First-principles data

Q: What does DFT-r2SCAN give for Y2NiZnO6 (R-3)?
A: The formation energy from the elements is -2.57 eV per atom.

Task: estimate the DFT-r2SCAN result for Co4Pt3Ni (Immm).
Answer: formation energy from the elements -0.13 eV per atom

Q: What does DFT-PBEsol give for AgIn6Sb (P4/mmm)?
A: The formation energy from the elements is 0.04 eV per atom.

Task: estimate the DFT-HSE06 result for Ti4B2SnPb (P2/m).
Answer: formation energy from the elements -0.51 eV per atom

Task: estimate the DFT-HSE06 result for TiBi (P63/mmc) (started as P63/mmc) (remark: doubtful: it includes the strain energy of another functional's geometry).
Answer: formation energy from the elements -0.07 eV per atom

Task: estimate the DFT-r2SCAN result for Lu2ZnGe2 (Immm).
Answer: formation energy from the elements -0.66 eV per atom

Task: estimate the OFR2 result for Pb2MgSeTe2 (I4/mmm) (remark: doubtful: it includes the strain energy of another functional's geometry).
Answer: formation energy from the elements -0.61 eV per atom

Task: estimate the MACE-MPA-0 (machine-learned potential) result for SrCd4Mg (P4/mmm).
Answer: formation energy from the elements -0.16 eV per atom

Task: estimate the MACE-MPA-0 (machine-learned potential) result for Fe5Co2Pd (I-4m2) (remark: doubtful: the cells may differ in a second way, such as a distortion that only some of them made, so their differences needn't come from the stated change).
Answer: formation energy from the elements 0.03 eV per atom

Task: estimate the PET-OMat-S (machine-learned potential) result for Co2BiCu2In (P3m1).
Answer: formation energy from the elements 0.33 eV per atom

Q: What does OFR2 give for Cd3Se2Te (P3m1)?
A: The formation energy from the elements is -0.59 eV per atom.

Q: What does vdW-DF3-opt2 give for Pb4Zn2Se5Te (P-3m1)?
A: The formation energy from the elements is -0.45 eV per atom.

Task: estimate the MACE-MPA-0 (machine-learned potential) result for Sc5Ag4Cd (P4/mmm).
Answer: formation energy from the elements -0.29 eV per atom

Q: What does GAM give for Mo2SSeTe2 (R3m) (remark: doubtful: it includes the strain energy of another functional's geometry)?
A: The formation energy from the elements is -0.13 eV per atom.

Q: What does rev-vdW-DF2 give for TaTiSe4 (P-3m1)?
A: The formation energy from the elements is -0.98 eV per atom.

Q: What does DFT-PBEsol give for MgTl2HfTe4 (P42/mcm)?
A: The formation energy from the elements is -0.45 eV per atom.